Relaxed structures from a DFT study of Al(CH3)2Cp adsorbed on Al/Cu-terminated η2-CuAl(001) (axes b < c < a)

They can include metastable forms and reference structures, such as a clean host or a free molecule. Learned potentials proposed many of the starting structures, and made any amorphous part.

A slab (Al61C7Cu55H11), relaxed in rev-vdW-DF2 with the first 80 atoms held:
134
Lattice="11.861 0 0 -5.7262 10.3872 0 0 0 30" pbc="T T F"
Al 3.222 1.439 6
Cu 5.719 1.651 6.026
Al -0.295 3.516 6
Cu 2.202 3.728 6.026
Al 8.048 5.594 6
Cu -1.315 5.806 6.026
Al 4.531 7.671 6
Cu 7.028 7.883 6.026
Al 1.013 9.749 6
Cu 3.511 9.961 6.026
Al 8.217 1.863 6.053
Al 4.699 3.94 6.053
Al 1.182 6.018 6.053
Al -2.335 8.095 6.053
Al 6.008 10.173 6.053
Cu 1.074 1.818 7.314
Cu 9.417 3.895 7.314
Cu 5.9 5.973 7.314
Cu 2.382 8.05 7.314
Cu -1.135 10.128 7.314
Cu 10.333 1.429 7.399
Cu 6.815 3.507 7.399
Cu 3.298 5.584 7.399
Cu -0.219 7.662 7.399
Cu -3.737 9.739 7.399
Al 5.745 1.694 8.638
Al 2.228 3.772 8.638
Al -1.29 5.849 8.638
Al 7.054 7.926 8.638
Al 3.536 10.004 8.638
Al 2.954 0.985 8.86
Al -0.563 3.063 8.86
Al 7.78 5.14 8.86
Al 4.263 7.217 8.86
Al 0.745 9.295 8.86
Al 0.163 0.276 9.083
Al 8.507 2.353 9.083
Al 4.989 4.431 9.083
Al 1.472 6.508 9.083
Al -2.046 8.586 9.083
Cu 7.436 0.541 10.321
Cu 3.919 2.618 10.321
Cu 0.401 4.696 10.321
Cu -3.116 6.773 10.321
Cu 5.227 8.851 10.321
Cu 4.834 0.152 10.406
Cu 1.317 2.229 10.406
Cu -2.201 4.307 10.406
Cu 6.143 6.384 10.406
Cu 2.625 8.462 10.406
Al 9.552 0.107 11.668
Cu 0.189 0.319 11.694
Al 2.686 0.531 11.72
Al 6.035 2.185 11.668
Cu 8.532 2.397 11.694
Al -0.832 2.608 11.72
Al 2.517 4.262 11.668
Cu 5.015 4.474 11.694
Al 7.512 4.686 11.72
Al -1 6.34 11.668
Cu 1.497 6.551 11.694
Al 3.995 6.763 11.72
Al -4.518 8.417 11.668
Cu -2.02 8.629 11.694
Al 0.477 8.841 11.72
Cu 7.404 0.486 12.982
Cu 3.886 2.564 12.982
Cu 0.369 4.641 12.982
Cu -3.148 6.718 12.982
Cu 5.195 8.796 12.982
Cu 4.802 0.097 13.067
Cu 1.284 2.175 13.067
Cu -2.233 4.252 13.067
Cu 6.111 6.33 13.067
Cu 2.593 8.407 13.067
Al 0.214 0.362 14.305
Al 8.557 2.44 14.305
Al 5.04 4.517 14.305
Al 1.523 6.595 14.305
Al -1.995 8.672 14.305
Al -1.249 5.919 14.524
Al 7.099 8 14.532
Al 3.585 10.07 14.525
Al 5.753 1.728 14.586
Al 2.268 3.812 14.573
Al -0.575 3.11 14.721
Al 7.804 5.184 14.711
Al 0.793 9.312 14.72
Al 2.975 1.031 14.751
Al 4.296 7.254 14.763
Cu 6.712 3.401 15.994
Cu 7.679 0.966 16.107
Cu 10.238 1.289 16.081
Cu 0.665 5.108 16.142
Cu 3.261 5.408 16.102
Cu -0.315 7.532 16.066
Cu -3.817 9.617 16.065
Cu 4.187 3.05 16.161
Cu -2.85 7.242 16.183
Cu 5.489 9.279 16.18
Al 0.618 1.047 17.111
Al 1.901 7.218 17.067
Al -1.594 9.4 17.114
Al 8.82 3.007 17.233
Cu -0.524 3.216 17.206
Cu 7.872 5.286 17.165
Cu 0.849 9.452 17.195
Cu 3.058 1.196 17.263
Al -1.525 5.439 17.267
Cu 4.354 7.323 17.268
Al 6.771 7.444 17.25
Al 3.309 9.622 17.299
Al 2 3.5 17.53
Al 5.646 1.439 17.58
Al 5.341 4.894 17.595
H 2.099 5.17 19.253
C 6.16 1.925 19.521
Al 3.169 2.208 19.543
C 7.368 2.769 19.646
C 2.006 4.12 19.581
C 5.541 4.235 19.604
C 7.004 4.093 19.718
H 8.387 2.388 19.784
H 7.7 4.929 19.829
H 0.975 3.956 19.927
H 6.225 0.945 20.02
C 5.008 2.839 20
H 5.11 5.084 20.158
H 2.661 4.1 20.476
H 1.084 1.032 20.552
C 2.14 1.138 20.848
H 2.555 0.121 20.937
H 5.006 2.809 21.12
H 2.162 1.596 21.852

A slab (Al61C7Cu55H11), relaxed in rev-vdW-DF2 with the first 80 atoms held:
134
Lattice="11.861 0 0 -5.7262 10.3872 0 0 0 30" pbc="T T F"
Al 3.222 1.439 6
Cu 5.719 1.651 6.026
Al -0.295 3.516 6
Cu 2.202 3.728 6.026
Al 8.048 5.594 6
Cu -1.315 5.806 6.026
Al 4.531 7.671 6
Cu 7.028 7.883 6.026
Al 1.013 9.749 6
Cu 3.511 9.961 6.026
Al 8.217 1.863 6.053
Al 4.699 3.94 6.053
Al 1.182 6.018 6.053
Al -2.335 8.095 6.053
Al 6.008 10.173 6.053
Cu 1.074 1.818 7.314
Cu 9.417 3.895 7.314
Cu 5.9 5.973 7.314
Cu 2.382 8.05 7.314
Cu -1.135 10.128 7.314
Cu 10.333 1.429 7.399
Cu 6.815 3.507 7.399
Cu 3.298 5.584 7.399
Cu -0.219 7.662 7.399
Cu -3.737 9.739 7.399
Al 5.745 1.694 8.638
Al 2.228 3.772 8.638
Al -1.29 5.849 8.638
Al 7.054 7.926 8.638
Al 3.536 10.004 8.638
Al 2.954 0.985 8.86
Al -0.563 3.063 8.86
Al 7.78 5.14 8.86
Al 4.263 7.217 8.86
Al 0.745 9.295 8.86
Al 0.163 0.276 9.083
Al 8.507 2.353 9.083
Al 4.989 4.431 9.083
Al 1.472 6.508 9.083
Al -2.046 8.586 9.083
Cu 7.436 0.541 10.321
Cu 3.919 2.618 10.321
Cu 0.401 4.696 10.321
Cu -3.116 6.773 10.321
Cu 5.227 8.851 10.321
Cu 4.834 0.152 10.406
Cu 1.317 2.229 10.406
Cu -2.201 4.307 10.406
Cu 6.143 6.384 10.406
Cu 2.625 8.462 10.406
Al 9.552 0.107 11.668
Cu 0.189 0.319 11.694
Al 2.686 0.531 11.72
Al 6.035 2.185 11.668
Cu 8.532 2.397 11.694
Al -0.832 2.608 11.72
Al 2.517 4.262 11.668
Cu 5.015 4.474 11.694
Al 7.512 4.686 11.72
Al -1 6.34 11.668
Cu 1.497 6.551 11.694
Al 3.995 6.763 11.72
Al -4.518 8.417 11.668
Cu -2.02 8.629 11.694
Al 0.477 8.841 11.72
Cu 7.404 0.486 12.982
Cu 3.886 2.564 12.982
Cu 0.369 4.641 12.982
Cu -3.148 6.718 12.982
Cu 5.195 8.796 12.982
Cu 4.802 0.097 13.067
Cu 1.284 2.175 13.067
Cu -2.233 4.252 13.067
Cu 6.111 6.33 13.067
Cu 2.593 8.407 13.067
Al 0.214 0.362 14.305
Al 8.557 2.44 14.305
Al 5.04 4.517 14.305
Al 1.523 6.595 14.305
Al -1.995 8.672 14.305
Al 5.782 1.767 14.53
Al 2.257 3.847 14.536
Al 7.086 8.02 14.503
Al 3.583 10.081 14.529
Al -1.256 5.866 14.585
Al -0.516 3.082 14.729
Al 2.987 1.036 14.761
Al 7.789 5.194 14.755
Al 4.298 7.276 14.76
Al 0.781 9.352 14.759
Cu 10.208 1.32 16.09
Cu 6.765 3.355 16.06
Cu 3.223 5.447 16.071
Cu -2.847 7.187 16.123
Cu -0.309 7.533 16.057
Cu -3.833 9.602 16.079
Cu 7.688 0.99 16.17
Cu 4.171 3.071 16.184
Cu 0.628 5.174 16.217
Cu 5.488 9.299 16.186
Al 0.559 1.035 17.093
Al 5.443 5.147 17.115
Al 1.914 7.254 17.078
Al -1.622 9.33 17.077
Cu -0.53 3.265 17.207
Cu 7.889 5.299 17.249
Cu 3.022 1.162 17.263
Al 5.506 1.323 17.3
Al 1.958 3.41 17.307
Cu 4.379 7.371 17.262
Al 6.854 7.539 17.302
Cu 0.832 9.461 17.266
Al 3.307 9.618 17.295
Al 8.869 2.997 17.482
Al -1.55 5.512 17.577
H 9.255 1.642 19.266
H -0.055 6.574 19.318
Al 7.764 4.447 19.476
C 8.481 2.375 19.56
H 7.552 1.802 19.699
C -1.067 6.36 19.667
H -2.017 8.406 19.698
H 5.33 3.654 19.96
C -2.05 7.359 20.002
H -0.876 4.23 20.316
C -1.454 5.153 20.304
C 6.077 4.264 20.497
H 8.843 2.695 20.555
H 5.619 5.248 20.689
C -3.041 6.771 20.759
C -2.717 5.367 20.923
H -3.935 7.258 21.146
H 6.248 3.779 21.473
H 8.752 4.738 21.728

A slab (Al61C7Cu55H11), relaxed in rev-vdW-DF2 with the first 80 atoms held:
134
Lattice="11.861 0 0 -5.7262 10.3872 0 0 0 30" pbc="T T F"
Al 3.222 1.439 6
Cu 5.719 1.651 6.026
Al -0.295 3.516 6
Cu 2.202 3.728 6.026
Al 8.048 5.594 6
Cu -1.315 5.806 6.026
Al 4.531 7.671 6
Cu 7.028 7.883 6.026
Al 1.013 9.749 6
Cu 3.511 9.961 6.026
Al 8.217 1.863 6.053
Al 4.699 3.94 6.053
Al 1.182 6.018 6.053
Al -2.335 8.095 6.053
Al 6.008 10.173 6.053
Cu 1.074 1.818 7.314
Cu 9.417 3.895 7.314
Cu 5.9 5.973 7.314
Cu 2.382 8.05 7.314
Cu -1.135 10.128 7.314
Cu 10.333 1.429 7.399
Cu 6.815 3.507 7.399
Cu 3.298 5.584 7.399
Cu -0.219 7.662 7.399
Cu -3.737 9.739 7.399
Al 5.745 1.694 8.638
Al 2.228 3.772 8.638
Al -1.29 5.849 8.638
Al 7.054 7.926 8.638
Al 3.536 10.004 8.638
Al 2.954 0.985 8.86
Al -0.563 3.063 8.86
Al 7.78 5.14 8.86
Al 4.263 7.217 8.86
Al 0.745 9.295 8.86
Al 0.163 0.276 9.083
Al 8.507 2.353 9.083
Al 4.989 4.431 9.083
Al 1.472 6.508 9.083
Al -2.046 8.586 9.083
Cu 7.436 0.541 10.321
Cu 3.919 2.618 10.321
Cu 0.401 4.696 10.321
Cu -3.116 6.773 10.321
Cu 5.227 8.851 10.321
Cu 4.834 0.152 10.406
Cu 1.317 2.229 10.406
Cu -2.201 4.307 10.406
Cu 6.143 6.384 10.406
Cu 2.625 8.462 10.406
Al 9.552 0.107 11.668
Cu 0.189 0.319 11.694
Al 2.686 0.531 11.72
Al 6.035 2.185 11.668
Cu 8.532 2.397 11.694
Al -0.832 2.608 11.72
Al 2.517 4.262 11.668
Cu 5.015 4.474 11.694
Al 7.512 4.686 11.72
Al -1 6.34 11.668
Cu 1.497 6.551 11.694
Al 3.995 6.763 11.72
Al -4.518 8.417 11.668
Cu -2.02 8.629 11.694
Al 0.477 8.841 11.72
Cu 7.404 0.486 12.982
Cu 3.886 2.564 12.982
Cu 0.369 4.641 12.982
Cu -3.148 6.718 12.982
Cu 5.195 8.796 12.982
Cu 4.802 0.097 13.067
Cu 1.284 2.175 13.067
Cu -2.233 4.252 13.067
Cu 6.111 6.33 13.067
Cu 2.593 8.407 13.067
Al 0.214 0.362 14.305
Al 8.557 2.44 14.305
Al 5.04 4.517 14.305
Al 1.523 6.595 14.305
Al -1.995 8.672 14.305
Al 5.801 1.766 14.538
Al 2.263 3.832 14.523
Al -1.254 5.933 14.538
Al 7.099 7.925 14.603
Al 3.513 10.044 14.601
Al 2.979 1.038 14.74
Al -0.529 3.111 14.74
Al 4.267 7.225 14.676
Al 7.85 5.163 14.752
Al 0.732 9.367 14.753
Cu 10.287 1.288 16.026
Cu 3.205 5.425 16.033
Cu 5.454 9.235 15.983
Cu -3.838 9.63 16.026
Cu 6.725 3.389 16.088
Cu -0.279 7.526 16.087
Cu 7.754 0.985 16.246
Cu 4.179 3.064 16.181
Cu 0.666 5.139 16.182
Cu -2.881 7.266 16.246
Al 8.936 3.086 17.099
Al 5.436 5.234 17.125
Al 1.961 7.288 17.121
Cu 4.36 7.382 17.108
Al -1.612 9.315 17.1
Cu 3.034 1.119 17.23
Cu -0.485 3.197 17.229
Cu 7.853 5.366 17.248
Al 5.532 1.306 17.307
Al 1.939 3.283 17.251
Al -1.526 5.476 17.307
Cu 0.908 9.467 17.25
Al 0.462 0.78 17.495
Al 6.8 7.77 17.648
Al 3.521 9.707 17.645
C 6.051 10.247 19.21
Al 3.912 6.589 19.357
C 6.631 8.817 19.445
C 4.519 10.071 19.443
H 4.415 4.033 19.766
H 1.47 5.74 19.819
H 9.76 0.582 19.86
H -4.212 8.825 19.87
H 0.305 0.515 20.022
H 5.948 4.925 19.957
H 1.455 7.517 19.962
C 4.859 4.984 20.109
C 2.064 6.615 20.136
C 5.634 8.204 20.364
C 4.455 8.908 20.365
H 5.861 7.361 21.023
H 3.602 8.7 21.015
H 4.686 5.026 21.201
H 2.193 6.519 21.23

A slab (Al61C7Cu55H11), relaxed in rev-vdW-DF2 with the first 80 atoms held:
134
Lattice="11.861 0 0 -5.7262 10.3872 0 0 0 30" pbc="T T F"
Al 3.222 1.439 6
Cu 5.719 1.651 6.026
Al -0.295 3.516 6
Cu 2.202 3.728 6.026
Al 8.048 5.594 6
Cu -1.315 5.806 6.026
Al 4.531 7.671 6
Cu 7.028 7.883 6.026
Al 1.013 9.749 6
Cu 3.511 9.961 6.026
Al 8.217 1.863 6.053
Al 4.699 3.94 6.053
Al 1.182 6.018 6.053
Al -2.335 8.095 6.053
Al 6.008 10.173 6.053
Cu 1.074 1.818 7.314
Cu 9.417 3.895 7.314
Cu 5.9 5.973 7.314
Cu 2.382 8.05 7.314
Cu -1.135 10.128 7.314
Cu 10.333 1.429 7.399
Cu 6.815 3.507 7.399
Cu 3.298 5.584 7.399
Cu -0.219 7.662 7.399
Cu -3.737 9.739 7.399
Al 5.745 1.694 8.638
Al 2.228 3.772 8.638
Al -1.29 5.849 8.638
Al 7.054 7.926 8.638
Al 3.536 10.004 8.638
Al 2.954 0.985 8.86
Al -0.563 3.063 8.86
Al 7.78 5.14 8.86
Al 4.263 7.217 8.86
Al 0.745 9.295 8.86
Al 0.163 0.276 9.083
Al 8.507 2.353 9.083
Al 4.989 4.431 9.083
Al 1.472 6.508 9.083
Al -2.046 8.586 9.083
Cu 7.436 0.541 10.321
Cu 3.919 2.618 10.321
Cu 0.401 4.696 10.321
Cu -3.116 6.773 10.321
Cu 5.227 8.851 10.321
Cu 4.834 0.152 10.406
Cu 1.317 2.229 10.406
Cu -2.201 4.307 10.406
Cu 6.143 6.384 10.406
Cu 2.625 8.462 10.406
Al 9.552 0.107 11.668
Cu 0.189 0.319 11.694
Al 2.686 0.531 11.72
Al 6.035 2.185 11.668
Cu 8.532 2.397 11.694
Al -0.832 2.608 11.72
Al 2.517 4.262 11.668
Cu 5.015 4.474 11.694
Al 7.512 4.686 11.72
Al -1 6.34 11.668
Cu 1.497 6.551 11.694
Al 3.995 6.763 11.72
Al -4.518 8.417 11.668
Cu -2.02 8.629 11.694
Al 0.477 8.841 11.72
Cu 7.404 0.486 12.982
Cu 3.886 2.564 12.982
Cu 0.369 4.641 12.982
Cu -3.148 6.718 12.982
Cu 5.195 8.796 12.982
Cu 4.802 0.097 13.067
Cu 1.284 2.175 13.067
Cu -2.233 4.252 13.067
Cu 6.111 6.33 13.067
Cu 2.593 8.407 13.067
Al 0.214 0.362 14.305
Al 8.557 2.44 14.305
Al 5.04 4.517 14.305
Al 1.523 6.595 14.305
Al -1.995 8.672 14.305
Al 5.786 1.76 14.54
Al 2.267 3.84 14.543
Al -1.247 5.918 14.534
Al 7.087 7.97 14.565
Al 3.558 10.061 14.562
Al 7.833 5.163 14.724
Al 0.747 9.345 14.72
Al 2.982 1.044 14.764
Al -0.526 3.114 14.763
Al 4.284 7.277 14.772
Cu 10.254 1.29 16.08
Cu 6.725 3.381 16.07
Cu 3.223 5.461 16.058
Cu -0.286 7.523 16.072
Cu 5.488 9.293 16.141
Cu -3.824 9.603 16.08
Cu 7.728 0.979 16.186
Cu 4.19 3.083 16.203
Cu 0.67 5.154 16.196
Cu -2.865 7.235 16.168
Al 0.601 1.021 17.091
Al 8.946 3.125 17.061
Al 5.444 5.237 17.106
Al 1.94 7.272 17.12
Al -1.594 9.337 17.076
Cu 7.87 5.332 17.204
Cu 0.862 9.464 17.197
Cu 3.06 1.159 17.269
Al 5.546 1.324 17.316
Cu -0.465 3.239 17.269
Al 2.012 3.409 17.331
Al -1.524 5.499 17.316
Cu 4.365 7.422 17.288
Al 6.896 7.66 17.548
Al 3.377 9.676 17.551
H 8.726 1.054 19.289
H -3.477 7.807 19.378
Al 5.066 7.364 19.557
C 7.329 8.07 19.568
C 9.033 0.087 19.692
H -4.565 9.143 19.804
H 11.234 0.385 19.91
C 4.62 10.181 20.131
H 1.336 9.489 20.169
C 2.416 9.517 20.307
H 5.827 5.016 20.368
H 7.123 7.496 20.492
H 4.103 5.268 20.705
C 5.09 5.759 20.717
C 4.57 9 20.917
C 3.17 8.629 21.047
H 2.796 7.778 21.613
H 5.354 8.71 21.621
H 5.33 5.992 21.769

A slab (Al61C7Cu55H11), relaxed in rev-vdW-DF2 with the first 80 atoms held:
134
Lattice="11.861 0 0 -5.7262 10.3872 0 0 0 30" pbc="T T F"
Al 3.222 1.439 6
Cu 5.719 1.651 6.026
Al -0.295 3.516 6
Cu 2.202 3.728 6.026
Al 8.048 5.594 6
Cu -1.315 5.806 6.026
Al 4.531 7.671 6
Cu 7.028 7.883 6.026
Al 1.013 9.749 6
Cu 3.511 9.961 6.026
Al 8.217 1.863 6.053
Al 4.699 3.94 6.053
Al 1.182 6.018 6.053
Al -2.335 8.095 6.053
Al 6.008 10.173 6.053
Cu 1.074 1.818 7.314
Cu 9.417 3.895 7.314
Cu 5.9 5.973 7.314
Cu 2.382 8.05 7.314
Cu -1.135 10.128 7.314
Cu 10.333 1.429 7.399
Cu 6.815 3.507 7.399
Cu 3.298 5.584 7.399
Cu -0.219 7.662 7.399
Cu -3.737 9.739 7.399
Al 5.745 1.694 8.638
Al 2.228 3.772 8.638
Al -1.29 5.849 8.638
Al 7.054 7.926 8.638
Al 3.536 10.004 8.638
Al 2.954 0.985 8.86
Al -0.563 3.063 8.86
Al 7.78 5.14 8.86
Al 4.263 7.217 8.86
Al 0.745 9.295 8.86
Al 0.163 0.276 9.083
Al 8.507 2.353 9.083
Al 4.989 4.431 9.083
Al 1.472 6.508 9.083
Al -2.046 8.586 9.083
Cu 7.436 0.541 10.321
Cu 3.919 2.618 10.321
Cu 0.401 4.696 10.321
Cu -3.116 6.773 10.321
Cu 5.227 8.851 10.321
Cu 4.834 0.152 10.406
Cu 1.317 2.229 10.406
Cu -2.201 4.307 10.406
Cu 6.143 6.384 10.406
Cu 2.625 8.462 10.406
Al 9.552 0.107 11.668
Cu 0.189 0.319 11.694
Al 2.686 0.531 11.72
Al 6.035 2.185 11.668
Cu 8.532 2.397 11.694
Al -0.832 2.608 11.72
Al 2.517 4.262 11.668
Cu 5.015 4.474 11.694
Al 7.512 4.686 11.72
Al -1 6.34 11.668
Cu 1.497 6.551 11.694
Al 3.995 6.763 11.72
Al -4.518 8.417 11.668
Cu -2.02 8.629 11.694
Al 0.477 8.841 11.72
Cu 7.404 0.486 12.982
Cu 3.886 2.564 12.982
Cu 0.369 4.641 12.982
Cu -3.148 6.718 12.982
Cu 5.195 8.796 12.982
Cu 4.802 0.097 13.067
Cu 1.284 2.175 13.067
Cu -2.233 4.252 13.067
Cu 6.111 6.33 13.067
Cu 2.593 8.407 13.067
Al 0.214 0.362 14.305
Al 8.557 2.44 14.305
Al 5.04 4.517 14.305
Al 1.523 6.595 14.305
Al -1.995 8.672 14.305
Al 2.263 3.864 14.498
Al -1.242 5.932 14.529
Al 7.101 8.014 14.517
Al 3.571 10.073 14.528
Al 5.776 1.719 14.568
Al 0.79 9.304 14.73
Al 2.956 1.041 14.765
Al -0.534 3.117 14.756
Al 7.81 5.196 14.76
Al 4.301 7.261 14.76
Cu 10.257 1.285 16.068
Cu 4.183 3.032 16.106
Cu 6.72 3.367 16.062
Cu 3.196 5.442 16.083
Cu -0.367 7.56 16.116
Cu -3.782 9.588 16.074
Cu 7.671 0.993 16.177
Cu 0.654 5.139 16.185
Cu -2.871 7.213 16.163
Cu 5.475 9.294 16.179
Al 0.598 0.959 17.146
Al 8.936 3.078 17.09
Al 5.396 5.152 17.103
Al 1.855 7.257 17.097
Cu 0.772 9.484 17.211
Cu 3.055 1.136 17.271
Cu -0.46 3.2 17.259
Al 2.005 3.353 17.262
Cu 7.859 5.295 17.268
Al -1.531 5.442 17.277
Cu 4.322 7.383 17.262
Al 6.799 7.526 17.256
Al 3.262 9.629 17.297
Al 5.541 1.363 17.526
Al -1.705 9.273 17.537
H 6.963 1.784 19.273
H -1.857 7.527 19.339
Al 3.743 1.685 19.501
C 5.937 2.107 19.526
H 5.965 3.204 19.605
C -2.141 8.522 19.693
H -4.39 8.377 19.788
H 3.331 4.206 20.024
C -3.478 8.906 20.067
C -1.248 9.436 20.304
H -0.161 9.374 20.282
H 5.811 1.689 20.542
C 3.152 3.256 20.555
H 2.074 3.204 20.778
C -3.415 10.056 20.825
C 3.706 0.055 20.951
H 1.467 0.218 21.24
H 3.69 3.317 21.518
H 4.093 0.69 21.753
